Calculated properties

Hg2CNCl (P4mm); r2SCAN+rVV10; volume: 27 Å³ per atom
SnIn2MgP4 (P-42m); r2SCAN+rVV10 with independent particles and r2SCAN+rVV10's gap, at long wavelengths; long-wave birefringence by independent particles: 0.006; long-wave refractive index by independent particles: 3.07
Th2KSe6 (Immm); r2SCAN+rVV10; density: 6.34 g/cm³; energy above competing phases: -24 meV/atom; cohesive energy: 5.02 eV/atom; states at Fermi level: 0.08 per eV per atom
Pt4In4Al (R-3m); r2SCAN; share of sunlight that a flat surface absorbs: 31 %; plasmonic quality −ε1/ε2 at 633 nm: 0.62; reflectance at 633 nm: 63 %; transmittance of daylight through a film 10 nm thick: 34 %
ZnNiCaSi (Cmcm), wavelength: 633, thickness: 10; PBEsol, for the best-conducting or the mean polarisation (remark: above a zero of ε1 at 3.07 eV that is too damped to count); energy of the lowest plasmon for the best-conducting or the mean polarisation: 13.95 eV
Tm2S3 (Pnma); self-consistent phonons (a learned potential corrected by r2SCAN, on DFT's structure as the potential relaxed it when warm); volume at 600 K by SCPH in a potential corrected to r2SCAN: 21.02 Å³ per atom; anharmonicity σ at 600 K by SCPH in a potential corrected to r2SCAN: 0.27; anharmonicity σ, without zero-point motion, at 600 K by SCPH in a potential corrected to r2SCAN: 0.27
Ti3NaN4 (Pmmm); r2SCAN; energy of formation: -1.5 eV per atom
Ba2PI (R-3m); r2SCAN+rVV10; hole mass in the heaviest direction: 11.2 mₑ; holes' distance to the next band at their edge: 0.04 eV; electrons' least distance to the next band, among the states near their edge: 1.86 eV; holes' least distance to the next band, among the states near their edge: 0.00 eV; limited density-of-states mass of the electrons: 1.12 mₑ